Computed values

When La6Ru2Ga (C2/m) is calculated with r²SCAN, the shear modulus of elasticity is 12.7 GPa, the elastic modulus (E) is 34.2 GPa, the Poisson ratio is 0.35, the calculated density is 7.23 g/cm3, the modulus of hydrostatic compression is 35.4 GPa and the elastic anisotropy (universal index) is 3.4.
We ran r²SCAN on tetragonal BiSc₃ (I4/mmm, tetragonal) and found that its scandium 3d density of states at the Fermi energy per eV per scandium atom is 0.59, its bismuth 6s density of states at the Fermi energy per eV per bismuth atom is 0.005 and its bismuth 6p density of states at the Fermi energy per eV per bismuth atom is 0.092.
We ran r²SCAN on Ti4GeN3 (P63/mmc) and found that its Ti 3d orbital occupancy per atom is 2.6, its mean energy of the filled titanium 3d states measured from the Fermi level is -3.53 eV, its Ge 4s orbital occupancy per atom is 1.5, its mean energy of the filled germanium 4s states measured from the Fermi level is -9.23 eV, its Ge 4p orbital occupancy per atom is 2.9 and its mean energy of the filled germanium 4p states measured from the Fermi level is -3.86 eV.
We ran r2SCAN+rVV10 shifted to the HSE06 gap on orthorhombic AlBa₃P₃ (Cmce, orthorhombic) and found that its n∞ is 2.79, its ion-clamped dielectric constant is 7.81, its real refractive index (589 nm) is 3.30, its birefringence Δn at long wavelengths is 0.109, its birefringence (λ = 589 nm) is 0.381 and its photon energy hν at the 1 per micron onset of direct absorption is 1.46 eV.
When the 193Ir Mössbauer effect in tetragonal Ir₂NiFe (I4̄m2, tetragonal) is calculated with r²SCAN, the ⟨δ⟩ relative to Ir metal is 0.60 mm/s.
We ran r²SCAN on cubic MnMoWNb (F4̄3m, cubic) and found that its interband imaginary permittivity ε″ at 0.5 eV is 100, its interband imaginary permittivity ε″ at 0.75 eV is 43, its interband imaginary permittivity ε″ at 1 eV is 36, its interband imaginary permittivity ε″ at 1.25 eV is 70, its interband imaginary permittivity ε″ at 1.5 eV is 64 and its interband imaginary permittivity ε″ at 2 eV is 35.
When DyCoGa5 (P4/mmm) is calculated with r²SCAN, the CIE 1976 lightness is 78, the CIE 1976 a* coordinate is 0.00, the b* is -7 and the chroma in the CIE L*a*b* colour space is 7.
We ran HSE on triclinic CuFr₄Si₂O₇ (P1̄, triclinic) and found that its max. abs. magnetic moment per Cu atom (within atomic spheres) is 0.68 μB.